Na2Te (Fm-3m) | GW (G0W0 from LDA) | computed band gap: 3.34 eV